Simulation summary

1. monoclinic Ga2AlAsTe3 in Cm: HSE calculated band gap 0.81 eV
2. In2AuCoSb2 in R-3m: GGA-PBEsol density of states within about 0.2 eV of the Fermi level 0.474 states/eV per atom, shear modulus (Hill average) 28.91 GPa, Young's modulus (Hill average) 78.30 GPa, elastic constant C11 128.9 GPa, elastic constant C12 69.39 GPa, elastic constant C13 69.55 GPa
3. cubic RhPdCuIn in F-43m, Ru substitutional on Rh, 1 in 8: HSE density of states within about 0.4 eV of the Fermi level 0.269 states/eV per atom
4. m-hafnium oxide, Y substitutional on Hf, 12.5% Y: GGA-PBEsol calculated widest gap near the Fermi level 4.119 eV, calculated gap between filled and empty levels 0.000 eV; vs measured: undoped HfO2 (monoclinic, P21/c): band gap = 5.8 eV
5. rhombohedral Zr3N2 in R3m, (11-20) surface plane, 9.6 Å film: HISS density of states within about 0.2 eV of the Fermi level 0.400 states/eV per atom
6. tetragonal NbNi2Zn3 in P4/mmm, (110) surface plane, 8.1 Å film: HSE (remark: doubtful: it includes the strain energy of another functional's geometry) surface energy 1.73 J/m²
7. triclinic KCN6O2 in P-1, P substitutional on C, 1 in 4: HSE substitution energy 1.85 eV
8. tetragonal Fe5B2Ge in I4/mcm: GGA-PBEsol volume 9.9 Å³ per atom
9. tetragonal TiCo4Ge6 in I-42m, (001) surface plane, 12.7 Å film: HSE work function 5.00 eV
10. monoclinic ZrTa5Ru8Ga2 in P2/m: HSE (remark: doubtful: it includes the strain energy of another functional's geometry) energy of mixing from Zr3Ru4Ga and Ta3Ru4Ga in the R-3m structure -9.517 meV/atom
11. Sr3Ti2O6 in I4/mmm, (101) surface, 11.5 Å film: r2SCAN+SOC (remark: doubtful: it includes the strain energy of another functional's geometry) surface energy 1.02 J/m²
12. GdPtP in P-6m2, (11-20) surface, 6.2 Å film: r²SCAN work function 3.94 eV
13. hexagonal Y2IrAl3 in P6_3/mmc, Sc substitutional on Y, 1 in 12: r²SCAN lattice constant a 5.495 Å, lattice constant c 8.676 Å, mean distance from the doped site to its 16 nearest neighbours 3.198 Å, change in volume per atom -0.859 %
14. tetragonal Ru2CoNi2Al5 in P4mm, (110) surface plane, 4.2 Å film: HSE work function 4.77 eV
15. monoclinic Sr7CaSb2As2 in C2, middle pair: r²SCAN density of states within about 0.4 eV of the Fermi level 0.457 states/eV per atom, interaction energy of the pair (negative for attraction) -0.011 eV
16. Sc3As2S in C2/c: r²SCAN density of states within about 0.4 eV of the Fermi level 0.319 states/eV per atom
17. tetragonal HfTiPdCu in P4mm, (110) surface plane, 4.5 Å film: MGGAC density of states within about 0.2 eV of the Fermi level 0.761 states/eV per atom
18. SrPb2F6 in Immm, (001) surface, 12.4 Å film: PET-MAD-S 1.6 (machine-learned potential) surface energy 0.36 J/m²
19. MnCo2Al in Fm-3m: LDA density of states within about 0.4 eV of the Fermi level 0.763 states/eV per atom, spin polarisation near the Fermi level 71.18 %, largest spin moment on one atom 2.500 μB
20. rhombohedral sodium hexachlorozirconate (Na2ZrCl6) in R-3, nanosheet, 2 layers: r2SCAN+D3(BJ)-ATM (remark: doubtful: the result may have an error that comes from the set-up or the analysis) electron effective mass 2.76 electron masses
21. Ni3Au2CuSn6 in P-31m, (10-10) surface, 18.3 Å film: HSE density of states within about 0.2 eV of the Fermi level 0.391 states/eV per atom
22. Sc5Si2Te2, (001) thin film, about 11 Å thick (on the ordered crystal's own axes): optPBE-vdW work function 3.17 eV
23. tetragonal Mg2AgAlS4 in I-42m, (100) surface plane, 8.5 Å film: r²SCAN surface energy 0.96 J/m²
24. trigonal In2GaP2As in P-3m1, Se substitutional on As, 1 in 4: r2SCAN+rVV10 density of states within about 0.4 eV of the Fermi level 0.388 states/eV per atom
25. rhombohedral yttrium oxychloride, S substitutional on Cl, 1 in 8: r2SCAN+D3(BJ) net spin moment of the cell 1 μB
26. trigonal Zr3RuRh2 in P-3m1, (10-10) surface plane, 8.0 Å film: rMS-RPBEl (remark: doubtful: it includes the strain energy of another functional's geometry) surface energy 1.77 J/m²
27. hexagonal Ti4C3Bi in P6_3/mmc: LDA density of states within about 0.4 eV of the Fermi level 0.493 states/eV per atom
28. rhombohedral ZrNb4VN6 in R3, neutral Nb-on-Zr antisite defect, 48-atom cell: PBEsol+DMFT largest lasting moment of a d shell in the paramagnet 0.369 μB, largest instantaneous moment of a d shell 1.720 μB
29. HfZr2Ru3Ge2Si in Amm2: r²SCAN volume 16.1 Å³ per atom
30. monoclinic ZrTaIr2Si2 in P2_1/m: LDA density of states within about 0.4 eV of the Fermi level 0.482 states/eV per atom
31. tetragonal CaAuF4 in I4/mcm, neutral F vacancy defect, 24-atom cell, from the pure elements: r2SCAN+D3(BJ)-ATM+SOC formation energy 2.57 eV
32. hexagonal Mg2Mo3O8 in P6_3mc, In substitutional on Mg (6-fold site), 1 in 4: LDA (remark: doubtful: a label or description may not fit the structure that was computed) calculated widest gap near the Fermi level 0.601 eV, calculated gap between filled and empty levels 0.000 eV